{"compound": "TaNbN", "space_group": "Cm", "system": "+1.5% biaxial strain in the (001) plane", "method": "PET-OMAD-S (machine-learned potential)", "strain energy [meV per atom]": 6.257, "mean in-plane stress (negative in compression) [GPa]": 5.023}
{"compound": "Rh10SnGe5", "space_group": "Pm", "system": "+3% biaxial strain in the (001) plane", "method": "PET-OMat-S (machine-learned potential)", "strain energy [meV per atom]": 16.04, "mean in-plane stress (negative in compression) [GPa]": 5.570}